Computed values

Rb4KH5 (space group R-3m, no. 166), on the lattice of Cs4KH5 by DFT (r2SCAN) => static dielectric constant 10.7
CaFe2SiP (space group I4mm, no. 107) by DFT (LDA) => calculated band gap 0.00 eV
CuHg2AlS4 (space group I-4, no. 82) by DFT (r2SCAN) => formation energy -0.59 eV per atom
SrPbWO6 (space group P312) by HISS => calculated band gap 3.48 eV
AuSn2Sb (space group R-3m) by PET-OMat-S (machine-learned potential) (remark: without LO-TO splitting) => highest zone-center phonon 108 cm⁻¹
ZrV3C4 (space group Pm-3m) by DFT (PBEsol) => density of states within about 0.2 eV of the Fermi level 0.552 states/eV per atom, shear modulus (Hill average) 200.1 GPa, Young's modulus (Hill average) 486.5 GPa, elastic constant C11 605.1 GPa, elastic constant C12 125.6 GPa, elastic constant C44 177.2 GPa
3C-silver, +0.8% uniaxial strain along [111] by DFT (PBEsol) => resistivity from phonons at 300 K (in the basal plane) 1.643 μΩ cm, resistivity from phonons at 300 K (along c) 1.673 μΩ cm, electron-phonon coupling constant λ 0.125, electrons' mean free path at 300 K 52.37 nm; vs lab value: unstrained Ag (Fm-3m): resistivity = 1.6 μΩ cm (bulk), electron–phonon coupling constant = 0.11 (tunnelling); unstrained Ag (fcc, Fm-3m): resistivity = 1.6 μΩ cm (293 K)
Al5BN6 (space group P31m), +3% uniaxial strain along [0001] by GLLB-SC => calculated band gap 6.77 eV
Cu3Au-type NbIr3, +2% uniaxial strain along [111] by DFT (LDA) => density of states within about 0.2 eV of the Fermi level 0.418 states/eV per atom, mean Fermi velocity 5.926 10⁵ m/s
KNaMg2Sn4O10F2 (space group C2/m, no. 12) by SevenNet-l3i5 (machine-learned potential) => formation energy -1.93 eV per atom
TiNbSi4C6 (space group Pmm2, no. 25) by TPSS (remark: doubtful: it includes the strain energy of another functional's geometry) => formation energy -0.18 eV per atom
Sc2NbB6 (space group P6/mmm, no. 191) by PET-OMAD-S (machine-learned potential) => bulk modulus 202 GPa
La2Ru2Zn (space group Immm) by PET-OMat-S (machine-learned potential) => volume 21.7 Å³ per atom
In4AlP5 (space group R3m) by hybrid DFT (HSE06) => formation energy -0.40 eV per atom
Ba3Sr3As2PBr3 (space group Cm, no. 8) by PBEsol+D3(BJ) => energy of mixing from BaSrPBr and BaSrAsBr in the R3m structure 0.560 meV/atom
Li2AuI (space group Fm-3m, no. 225) by rSCAN => calculated smallest direct gap 0.452 eV